At the r²SCAN+rVV10 level, a regular Al-O bond near the interface of Al2O3 on Ge(001) (0.9 Å into the amorphous Al2O3 from interface 1, the upper (001) face of Ge against Al2O3, total charge 0, reaction: Al-O + HF → Al-F + H-O) (remark: one path at one site in one model; a route with other bond changes is lower; not checked against measurements) shows a transition-state energy relative to the isolated neutral site and gas-phase HF of 0.35 eV.